Simulation summary

rev-vdW-DF2 run on hydroxylated α-cristobalite SiO2(101) with 4.9 OH/nm² as single silanols, ordered monolayer of the aminosilane C12H29NSi (O-H* + R-SiMe2(NMe2) → O-SiMe2R* + HNMe2, R = octyl), packing density 2.45 molecules/nm², 2 per supercell (remark: this kind of calculation missed its lab check; such changes were mostly too negative) finished: coating-induced work function change Δφ from the vacuum level shift under flat-band conditions = -0.76 eV
PBEsol + Landauer transport run on asymmetric 41.0° grain boundary (1 -11 7)/(3 -3 1) (Σ57) in fluorite CoSi2 (remark: the same calculation in r2SCAN missed its lab check on pure metals' clean boundaries; a form of nearly equal energy has another resistance) finished: specific resistance (resistance × area) = 2.23 fΩ m², mean reflection coefficient for electrons arriving from the (1 -11 7) grain = 64.1 %, mean reflection coefficient for electrons arriving from the (3 -3 1) grain = 64.6 %, G/A (Landauer) = 0.2885 ×10¹⁵ S/m²